{"formula": "tetragonal Bi3Sn4Cs", "sg": "P4/mmm", "xc": "PBEsol", "remark": "doubtful", "density of electronic states g(E) within roughly 0.2 eV on either side of the Fermi level [states/eV per atom]": 0.447}
{"formula": "NiAgCuAl", "sg": "Pmmm", "case": "+2% biaxial strain in the (001) plane", "xc": "mBEEF", "density of electronic states g(E) within roughly 0.2 eV on either side of the Fermi level [states/eV per atom]": 0.399, "Fermi-surface average of vF [10⁵ m/s]": 6.215, "average of the two in-plane principal stresses (tension taken as positive) [GPa]": 3.354}